Relaxed structures from a DFT study of interstitial Zr at the Frank partial of interstitial type in Si (Fd-3m)

They can include metastable forms and reference structures, such as a clean host or a free molecule. Learned potentials proposed many of the starting structures, and made any amorphous part.

The defect in the dipole's cell (Si624Zr), relaxed in r2SCAN:
625
Lattice="20.0514 -20.3168 -0.0005 20.2121 20.3168 -0.0013 0 0 15.3992" pbc="T T T"
Si 25.353 -12.404 0.012
Si 25.372 -10.064 0.042
Si 18.655 -9.758 0.016
Si 14.123 -9.16 0.007
Si 20.906 -9.005 0.03
Si 14.143 -6.769 0.041
Si 23.301 5.957 0.035
Si 18.8 9.019 0.029
Si 21.043 9.783 0.007
Si 14.331 10.032 0.047
Si 14.35 12.374 0.016
Si 27.656 -9.548 0.08
Si 27.667 -7.173 0.084
Si 20.943 -6.651 0.062
Si 29.96 -6.717 0.054
Si 23.226 -5.956 0.073
Si 16.379 -5.901 0.059
Si 29.971 -4.38 0.082
Si 23.291 -3.571 0.102
Si 16.392 -3.522 0.105
Si 11.807 -2.811 0.115
Si 25.594 -2.846 0.114
Si 18.669 -2.74 0.106
Si 20.925 0.389 0.125
Si 21.004 2.763 0.091
Si 27.748 3.13 0.111
Si 16.447 3.595 0.119
Si 23.266 3.578 0.072
Si 16.495 5.97 0.083
Si 9.778 6.548 0.118
Si 18.77 6.669 0.061
Si 12.048 7.111 0.101
Si 12.051 9.484 0.08
Si 18.674 -0.367 0.151
Si 25.401 -0.402 0.194
Si 14.164 2.88 0.151
Si 9.755 4.154 0.167
Si 14.176 0.462 0.264
Si 11.915 -0.299 0.419
Si 27.353 0.838 0.712
Si 8.301 -1.333 1.477
Si 6.014 -1.132 1.605
Zr 29.206 -0.699 1.623
Si 31.284 1.295 1.637
Si 5.951 1.128 1.661
Si 33.591 1.101 1.716
Si 22.087 18.356 1.745
Si 19.737 -19.147 1.773
Si 6.391 -4.753 1.845
Si 8.51 -3.627 1.842
Si 35.836 -1.959 1.788
Si 33.71 -1.158 1.76
Si 3.841 1.958 1.752
Si 37.8 1.976 1.766
Si 22.133 16.017 1.842
Si 19.94 19.16 1.772
Si 24.112 -16.06 1.875
Si 17.552 -15.998 1.858
Si 19.747 -15.203 1.868
Si 26.44 -13.257 1.936
Si 13.067 -13.214 1.883
Si 19.751 -12.872 1.903
Si 15.256 -12.237 1.899
Si 21.987 -12.144 1.918
Si 15.275 -9.876 1.929
Si 10.817 -9.546 1.896
Si 17.506 -9.02 1.944
Si 10.864 -7.174 1.889
Si 33.348 -4.769 1.911
Si 35.634 -4.265 1.882
Si 31.14 3.641 1.866
Si 6.357 4.736 1.897
Si 33.281 4.767 1.86
Si 26.641 6.285 1.935
Si 28.83 7.287 1.891
Si 22.19 9.054 1.937
Si 28.889 9.649 1.89
Si 24.413 9.926 1.919
Si 17.714 12.147 1.918
Si 24.429 12.276 1.887
Si 19.943 12.888 1.898
Si 13.267 13.222 1.944
Si 26.617 13.24 1.868
Si 19.942 15.218 1.863
Si 28.746 -10.458 2.011
Si 22.017 -9.808 1.952
Si 24.293 -9.184 1.967
Si 31.024 -7.563 2.01
Si 24.33 -6.819 1.992
Si 17.53 -6.658 1.979
Si 26.61 -6.201 2.006
Si 12.988 -6.024 1.969
Si 19.794 -5.882 1.99
Si 26.704 -3.789 2.016
Si 12.976 -3.591 2.03
Si 19.832 -3.519 2.024
Si 29.042 -3.351 2.001
Si 22.12 -2.779 2.027
Si 15.239 -2.74 2.038
Si 17.588 2.795 2.047
Si 24.402 2.823 2.005
Si 19.87 3.536 2.024
Si 26.577 3.931 1.978
Si 19.909 5.899 1.989
Si 13.112 6.184 2.031
Si 22.164 6.695 1.97
Si 15.39 6.812 2.007
Si 8.694 7.482 2.028
Si 15.417 9.173 1.975
Si 17.689 9.812 1.952
Si 10.971 10.391 2.01
Si 22.019 -0.402 2.055
Si 17.567 0.42 2.102
Si 24.222 0.411 2.063
Si 10.789 3.148 2.127
Si 13.071 3.782 2.068
Si 15.305 -0.347 2.163
Si 10.877 0.714 2.422
Si 27.399 0.902 3.202
Si 8.825 -0.065 3.34
Si 5.033 -1.919 3.551
Si 7.148 1.597 3.581
Si 34.637 1.929 3.621
Si 20.751 -18.341 3.7
Si 32.581 -1.634 3.717
Si 2.878 -1.152 3.661
Si 36.85 -1.149 3.701
Si 30.949 0.077 3.686
Si 2.838 1.159 3.676
Si 36.798 1.165 3.68
Si 18.936 18.354 3.702
Si 20.824 -15.999 3.788
Si 23.041 -15.262 3.802
Si 16.455 -15.23 3.786
Si 16.428 -12.906 3.819
Si 23.076 -12.949 3.839
Si 18.643 -12.095 3.831
Si 11.962 -10.21 3.822
Si 7.575 -7.677 3.802
Si 9.714 -6.527 3.807
Si 5.186 -4.206 3.761
Si 9.733 -4.14 3.79
Si 32.267 -3.928 3.843
Si 27.778 3.167 3.833
Si 7.44 3.88 3.818
Si 29.952 4.249 3.794
Si 34.495 4.224 3.776
Si 29.985 6.623 3.807
Si 32.127 7.747 3.808
Si 27.739 10.281 3.824
Si 21.054 12.122 3.826
Si 16.624 12.946 3.841
Si 23.262 12.939 3.811
Si 16.656 15.26 3.808
Si 23.228 15.258 3.773
Si 18.866 16.011 3.784
Si 25.356 -12.396 3.861
Si 25.377 -10.054 3.891
Si 18.659 -9.753 3.865
Si 27.662 -9.53 3.929
Si 14.126 -9.156 3.856
Si 20.911 -8.999 3.879
Si 27.673 -7.148 3.932
Si 14.146 -6.765 3.89
Si 20.95 -6.644 3.909
Si 16.383 -5.898 3.908
Si 23.236 -5.947 3.917
Si 23.312 -3.557 3.941
Si 25.624 -2.821 3.931
Si 25.474 -0.364 3.912
Si 23.282 3.574 3.943
Si 16.496 5.97 3.935
Si 23.31 5.953 3.904
Si 18.771 6.669 3.914
Si 25.523 6.88 3.907
Si 18.801 9.019 3.88
Si 25.56 9.251 3.866
Si 12.05 9.486 3.935
Si 21.044 9.783 3.862
Si 14.331 10.033 3.899
Si 14.351 12.374 3.869
Si 29.957 -6.64 3.961
Si 29.966 -4.272 3.979
Si 16.398 -3.519 3.954
Si 11.807 -2.811 3.966
Si 18.678 -2.737 3.955
Si 18.704 -0.365 4.024
Si 20.97 0.388 4.012
Si 21.019 2.762 3.955
Si 14.164 2.88 4.002
Si 16.448 3.596 3.972
Si 9.754 4.155 4.017
Si 9.777 6.549 3.968
Si 12.047 7.113 3.953
Si 14.176 0.462 4.116
Si 28.785 -0.719 4.188
Si 11.914 -0.299 4.271
Si 8.295 -1.332 5.327
Si 6.007 -1.131 5.454
Si 5.945 1.129 5.511
Si 31.514 1.422 5.522
Si 19.739 -19.143 5.623
Si 35.896 -1.969 5.641
Si 33.8 -1.131 5.617
Si 33.773 1.136 5.579
Si 3.835 1.959 5.601
Si 37.802 1.979 5.618
Si 22.086 18.361 5.596
Si 19.938 19.163 5.625
Si 24.111 -16.059 5.724
Si 17.55 -15.995 5.707
Si 19.746 -15.202 5.717
Si 13.084 -13.191 5.732
Si 15.269 -12.222 5.748
Si 10.815 -9.562 5.748
Si 10.863 -7.185 5.741
Si 6.389 -4.751 5.697
Si 35.644 -4.267 5.736
Si 8.509 -3.626 5.693
Si 31.173 3.709 5.709
Si 6.356 4.738 5.746
Si 33.304 4.801 5.709
Si 28.888 9.618 5.747
Si 24.426 12.283 5.747
Si 19.943 12.889 5.748
Si 26.616 13.243 5.722
Si 19.944 15.22 5.712
Si 22.133 16.022 5.691
Si 26.44 -13.255 5.786
Si 19.753 -12.87 5.752
Si 21.988 -12.142 5.767
Si 15.283 -9.865 5.778
Si 22.018 -9.806 5.801
Si 24.294 -9.18 5.817
Si 17.513 -9.012 5.794
Si 24.327 -6.815 5.842
Si 17.538 -6.65 5.828
Si 12.988 -6.029 5.819
Si 19.804 -5.874 5.838
Si 33.354 -4.767 5.765
Si 19.911 5.898 5.843
Si 26.701 6.105 5.816
Si 22.167 6.692 5.829
Si 28.834 7.241 5.75
Si 22.19 9.052 5.793
Si 15.417 9.173 5.825
Si 17.688 9.813 5.802
Si 24.409 9.934 5.787
Si 17.714 12.147 5.768
Si 13.271 13.225 5.797
Si 28.746 -10.452 5.859
Si 31.027 -7.555 5.875
Si 26.608 -6.196 5.856
Si 26.657 -3.778 5.885
Si 12.977 -3.594 5.88
Si 19.847 -3.509 5.87
Si 22.145 -2.775 5.871
Si 15.24 -2.742 5.887
Si 22.179 -0.397 5.91
Si 24.463 0.393 5.928
Si 17.592 2.793 5.899
Si 24.461 2.789 5.861
Si 19.876 3.534 5.879
Si 26.702 3.675 5.87
Si 13.069 3.78 5.917
Si 13.112 6.181 5.879
Si 15.389 6.812 5.856
Si 8.693 7.486 5.877
Si 10.971 10.396 5.865
Si 28.974 -3.321 6.011
Si 15.306 -0.349 6.014
Si 17.569 0.418 5.955
Si 10.787 3.147 5.976
Si 10.873 0.713 6.271
Si 29.007 -0.957 6.497
Si 8.82 -0.063 7.189
Si 30.967 0.048 7.323
Si 5.029 -1.915 7.403
Si 7.143 1.597 7.431
Si 32.617 -1.619 7.536
Si 2.874 -1.149 7.514
Si 2.833 1.162 7.528
Si 34.705 1.944 7.515
Si 20.745 -18.34 7.556
Si 20.821 -15.998 7.639
Si 16.458 -15.224 7.638
Si 5.183 -4.202 7.611
Si 9.733 -4.143 7.639
Si 36.864 -1.148 7.57
Si 36.846 1.166 7.559
Si 34.501 4.235 7.633
Si 27.788 12.631 7.649
Si 23.225 15.266 7.624
Si 18.872 16.012 7.635
Si 18.946 18.354 7.564
Si 23.039 -15.262 7.652
Si 16.432 -12.902 7.671
Si 23.076 -12.949 7.689
Si 25.356 -12.396 7.711
Si 18.645 -12.096 7.682
Si 11.96 -10.226 7.674
Si 25.377 -10.053 7.741
Si 18.657 -9.755 7.716
Si 14.123 -9.162 7.707
Si 20.907 -9.007 7.729
Si 14.146 -6.77 7.74
Si 9.714 -6.532 7.656
Si 32.277 -3.908 7.689
Si 7.438 3.88 7.667
Si 29.956 4.182 7.663
Si 29.981 6.573 7.666
Si 25.553 6.82 7.742
Si 32.122 7.726 7.661
Si 18.799 9.02 7.729
Si 25.575 9.212 7.704
Si 21.041 9.785 7.711
Si 14.331 10.031 7.748
Si 27.74 10.269 7.673
Si 21.052 12.124 7.676
Si 14.354 12.373 7.719
Si 16.627 12.945 7.692
Si 23.257 12.95 7.662
Si 16.664 15.258 7.659
Si 27.663 -9.53 7.779
Si 27.67 -7.146 7.787
Si 20.94 -6.655 7.761
Si 29.957 -6.648 7.829
Si 23.221 -5.968 7.772
Si 16.384 -5.899 7.757
Si 23.269 -3.59 7.803
Si 16.401 -3.52 7.801
Si 25.559 -2.887 7.823
Si 11.807 -2.814 7.815
Si 18.684 -2.739 7.801
Si 21.02 0.38 7.838
Si 21.04 2.754 7.799
Si 27.9 2.828 7.781
Si 14.163 2.877 7.849
Si 23.314 3.547 7.791
Si 16.446 3.595 7.819
Si 23.325 5.929 7.75
Si 16.494 5.969 7.783
Si 9.776 6.548 7.816
Si 18.769 6.67 7.762
Si 12.047 7.107 7.8
Si 12.053 9.478 7.781
Si 29.981 -4.276 7.901
Si 25.549 -0.461 7.904
Si 18.735 -0.367 7.856
Si 9.752 4.154 7.866
Si 14.173 0.46 7.963
Si 11.912 -0.301 8.119
Si 27.811 0.282 8.128
Si 8.295 -1.333 9.175
Si 6.008 -1.13 9.304
Si 31.418 1.338 9.287
Si 5.941 1.13 9.362
Si 33.7 1.132 9.396
Si 19.751 -19.143 9.492
Si 6.388 -4.752 9.544
Si 8.508 -3.626 9.54
Si 35.877 -1.964 9.498
Si 33.775 -1.131 9.47
Si 3.83 1.958 9.455
Si 37.82 1.981 9.497
Si 22.131 16.028 9.542
Si 22.086 18.365 9.454
Si 19.939 19.165 9.489
Si 24.109 -16.06 9.575
Si 17.55 -15.993 9.561
Si 19.746 -15.201 9.569
Si 26.438 -13.257 9.635
Si 13.079 -13.208 9.584
Si 19.753 -12.871 9.604
Si 15.263 -12.231 9.599
Si 21.988 -12.144 9.618
Si 15.278 -9.873 9.629
Si 10.813 -9.568 9.597
Si 17.508 -9.018 9.644
Si 10.864 -7.189 9.589
Si 33.362 -4.765 9.606
Si 35.649 -4.266 9.583
Si 31.18 3.645 9.564
Si 6.354 4.736 9.596
Si 33.297 4.781 9.568
Si 28.834 7.224 9.599
Si 22.191 9.048 9.634
Si 28.888 9.604 9.595
Si 24.412 9.925 9.614
Si 17.715 12.147 9.618
Si 24.427 12.278 9.584
Si 19.942 12.891 9.597
Si 13.272 13.225 9.643
Si 26.615 13.242 9.567
Si 19.945 15.221 9.563
Si 28.746 -10.458 9.708
Si 22.016 -9.809 9.652
Si 24.293 -9.185 9.669
Si 31.034 -7.583 9.72
Si 24.322 -6.821 9.696
Si 17.532 -6.656 9.679
Si 26.605 -6.211 9.717
Si 12.988 -6.031 9.668
Si 19.796 -5.882 9.69
Si 26.642 -3.8 9.748
Si 12.978 -3.596 9.728
Si 19.832 -3.518 9.725
Si 22.122 -2.788 9.734
Si 15.241 -2.743 9.734
Si 17.593 2.792 9.742
Si 24.469 2.754 9.719
Si 19.877 3.532 9.716
Si 26.735 3.595 9.721
Si 19.911 5.896 9.685
Si 26.717 6.052 9.66
Si 13.112 6.175 9.725
Si 22.168 6.687 9.665
Si 15.388 6.81 9.704
Si 8.692 7.482 9.726
Si 15.417 9.17 9.673
Si 17.687 9.813 9.651
Si 10.975 10.375 9.709
Si 28.929 -3.195 9.824
Si 22.144 -0.41 9.779
Si 17.577 0.416 9.786
Si 24.414 0.354 9.815
Si 10.786 3.146 9.824
Si 13.068 3.777 9.763
Si 15.311 -0.349 9.853
Si 10.871 0.713 10.118
Si 28.801 -0.742 10.214
Si 8.821 -0.064 11.036
Si 30.847 0.042 11.12
Si 5.034 -1.916 11.254
Si 7.146 1.596 11.278
Si 34.637 1.925 11.348
Si 20.75 -18.341 11.422
Si 32.527 -1.617 11.355
Si 2.88 -1.15 11.369
Si 36.844 -1.15 11.426
Si 2.838 1.16 11.388
Si 36.796 1.164 11.405
Si 18.931 18.354 11.422
Si 20.822 -15.999 11.49
Si 23.04 -15.263 11.503
Si 16.452 -15.231 11.493
Si 23.075 -12.951 11.541
Si 16.426 -12.909 11.522
Si 18.64 -12.101 11.532
Si 11.958 -10.229 11.524
Si 9.714 -6.531 11.502
Si 5.184 -4.203 11.459
Si 9.733 -4.143 11.486
Si 32.271 -3.918 11.52
Si 7.438 3.879 11.517
Si 29.945 4.161 11.507
Si 34.494 4.223 11.49
Si 29.983 6.56 11.514
Si 32.119 7.721 11.51
Si 25.569 9.221 11.533
Si 27.739 10.271 11.514
Si 21.051 12.124 11.523
Si 27.788 12.633 11.494
Si 16.628 12.944 11.542
Si 23.256 12.951 11.5
Si 16.664 15.257 11.509
Si 23.225 15.266 11.469
Si 18.871 16.011 11.487
Si 25.355 -12.399 11.562
Si 25.376 -10.057 11.592
Si 18.653 -9.76 11.566
Si 27.663 -9.54 11.63
Si 14.121 -9.164 11.556
Si 20.902 -9.012 11.58
Si 27.669 -7.16 11.638
Si 14.143 -6.772 11.59
Si 20.934 -6.661 11.613
Si 29.948 -6.644 11.629
Si 23.214 -5.975 11.626
Si 16.379 -5.902 11.608
Si 21.022 2.755 11.642
Si 23.293 3.552 11.623
Si 23.316 5.934 11.589
Si 16.493 5.969 11.63
Si 18.767 6.67 11.606
Si 25.541 6.834 11.555
Si 12.05 7.096 11.647
Si 18.798 9.019 11.576
Si 12.057 9.461 11.624
Si 21.04 9.785 11.553
Si 14.332 10.028 11.596
Si 14.357 12.369 11.565
Si 29.972 -4.267 11.673
Si 23.259 -3.599 11.66
Si 16.394 -3.523 11.653
Si 25.548 -2.899 11.688
Si 11.807 -2.813 11.662
Si 18.673 -2.741 11.654
Si 18.704 -0.369 11.704
Si 20.973 0.381 11.683
Si 27.88 2.804 11.691
Si 14.162 2.878 11.697
Si 16.445 3.595 11.664
Si 9.752 4.152 11.715
Si 9.777 6.545 11.666
Si 25.504 -0.474 11.792
Si 14.173 0.461 11.805
Si 11.913 -0.301 11.963
Si 27.76 0.228 12.129
Si 8.301 -1.332 13.024
Si 31.332 1.336 13.103
Si 6.014 -1.131 13.155
Si 5.953 1.128 13.213
Si 33.625 1.125 13.242
Si 19.724 -19.145 13.341
Si 35.821 -1.96 13.34
Si 33.699 -1.138 13.298
Si 3.844 1.958 13.306
Si 37.781 1.975 13.344
Si 22.087 18.359 13.304
Si 19.939 19.162 13.337
Si 24.111 -16.06 13.425
Si 17.549 -15.998 13.411
Si 19.745 -15.204 13.42
Si 13.073 -13.21 13.434
Si 15.258 -12.234 13.45
Si 10.813 -9.563 13.444
Si 10.862 -7.185 13.437
Si 33.355 -4.773 13.446
Si 6.39 -4.75 13.391
Si 35.639 -4.267 13.427
Si 8.51 -3.625 13.388
Si 31.154 3.651 13.423
Si 6.356 4.735 13.446
Si 33.287 4.775 13.42
Si 28.833 7.238 13.438
Si 28.887 9.616 13.439
Si 24.403 9.943 13.444
Si 24.424 12.289 13.422
Si 19.943 12.888 13.448
Si 26.615 13.245 13.411
Si 19.943 15.218 13.415
Si 22.133 16.02 13.393
Si 26.439 -13.259 13.485
Si 19.75 -12.873 13.454
Si 21.986 -12.145 13.468
Si 15.276 -9.875 13.479
Si 22.016 -9.81 13.502
Si 24.293 -9.186 13.519
Si 17.506 -9.02 13.494
Si 31.033 -7.596 13.528
Si 24.327 -6.821 13.547
Si 17.529 -6.658 13.529
Si 12.986 -6.03 13.517
Si 19.792 -5.883 13.541
Si 26.655 3.712 13.515
Si 19.905 5.9 13.531
Si 26.684 6.13 13.486
Si 22.159 6.695 13.506
Si 22.186 9.055 13.478
Si 15.418 9.172 13.524
Si 17.689 9.811 13.501
Si 10.975 10.367 13.54
Si 17.715 12.146 13.47
Si 13.269 13.218 13.484
Si 28.746 -10.464 13.559
Si 26.611 -6.211 13.565
Si 26.684 -3.798 13.589
Si 12.974 -3.595 13.578
Si 19.825 -3.519 13.577
Si 29.005 -3.262 13.615
Si 22.114 -2.785 13.586
Si 15.236 -2.743 13.585
Si 22.081 -0.406 13.619
Si 17.552 0.418 13.633
Si 24.322 0.382 13.636
Si 17.584 2.794 13.59
Si 24.424 2.783 13.559
Si 19.865 3.537 13.562
Si 13.071 3.779 13.616
Si 13.113 6.179 13.58
Si 15.39 6.81 13.555
Si 8.693 7.478 13.576
Si 15.295 -0.349 13.703
Si 10.789 3.147 13.674
Si 10.878 0.712 13.968
Si 28.74 -0.94 14.223
Si 8.828 -0.066 14.888
Si 30.844 -0.002 14.933
Si 5.038 -1.919 15.102
Si 7.153 1.596 15.131
Si 32.518 -1.663 15.236
Si 2.885 -1.152 15.214
Si 2.841 1.159 15.228
Si 34.577 1.916 15.202
Si 20.754 -18.342 15.256
Si 20.823 -16.001 15.339
Si 16.451 -15.235 15.34
Si 7.575 -7.675 15.342
Si 5.186 -4.207 15.31
Si 9.733 -4.139 15.337
Si 36.825 -1.152 15.259
Si 36.752 1.162 15.256
Si 34.491 4.217 15.335
Si 23.229 15.257 15.321
Si 18.864 16.011 15.335
Si 18.918 18.354 15.259
Si 23.04 -15.265 15.353
Si 23.073 -12.953 15.39
Si 16.424 -12.911 15.371
Si 18.639 -12.1 15.382
Si 11.96 -10.216 15.373
Si 9.714 -6.525 15.351
Si 32.257 -3.964 15.37
Si 7.441 3.88 15.368
Si 29.937 4.221 15.361
Si 29.982 6.605 15.367
Si 25.508 6.902 15.384
Si 32.122 7.739 15.359
Si 25.553 9.266 15.369
Si 27.737 10.284 15.359
Si 21.054 12.121 15.374
Si 16.624 12.946 15.391
Si 23.263 12.939 15.355
Si 16.654 15.261 15.358
